TaW in Cmmm, orthorhombic / PBEsol (remark: without LO-TO splitting) / highest Γ-point phonon frequency 199 cm^-1
Li2TaNbO6 in P4/m, tetragonal / PBEsol (remark: without LO-TO splitting) / highest Γ-point phonon frequency 877 cm^-1
TiTaAl2 in I4/mmm, tetragonal / PET-OMat-S (machine-learned potential) (remark: without LO-TO splitting) / highest Γ-point phonon frequency 306 cm^-1
Ba2TiSnO6 in Fm-3m, +2.4% biaxial strain in the (001) plane / PBEsol (remark: without LO-TO splitting) / highest Γ-point phonon frequency 726 cm^-1
B2 HfCo / PBE (remark: without LO-TO splitting) / highest Γ-point phonon frequency 171 cm^-1
Ca2CdSnF8 in P4mm / PET-MAD-S 1.6+D3(BJ) (machine-learned potential) (remark: without LO-TO splitting) / highest Γ-point phonon frequency 495 cm^-1
Ag3AsO4 in P-43n, cubic / MACE-MPA-0 (machine-learned potential) (remark: without LO-TO splitting) / highest Γ-point phonon frequency 701 cm^-1
RuNiSi in F-43m, cubic / PBE (remark: without LO-TO splitting) / highest Γ-point phonon frequency 278 cm^-1
ScAs in F-43m / PBE (remark: without LO-TO splitting) / highest Γ-point phonon frequency 240 cm^-1
cubic perovskite YAlO3 in Pm-3m / LDA (remark: without LO-TO splitting) / highest Γ-point phonon frequency 826 cm^-1
Sr2CP2Cl2 in C2/m, monoclinic, (001) in-plane biaxial strain of -3% / PW91 (remark: without LO-TO splitting) / highest Γ-point phonon frequency 1286 cm^-1
InBiTe in P3m1, trigonal / PET-OMAD-S (machine-learned potential) (remark: without LO-TO splitting) / highest Γ-point phonon frequency 130 cm^-1
Ta3Mo2CrN6 in P3m1, trigonal / MACE-MPA-0 (machine-learned potential) (remark: without LO-TO splitting) / highest Γ-point phonon frequency 534 cm^-1
C, sheet, biaxial in-plane strain ε = -2.4% / LDA (remark: without LO-TO splitting) / highest Γ-point phonon frequency 1774 cm^-1
WO3 in P4/nmm, tetragonal / PET-OMat-S (machine-learned potential) (remark: without LO-TO splitting) / highest Γ-point phonon frequency 985 cm^-1
SnGeSi2Se8 in P3, trigonal / MACE-MPA-0 (machine-learned potential) (remark: without LO-TO splitting) / highest Γ-point phonon frequency 341 cm^-1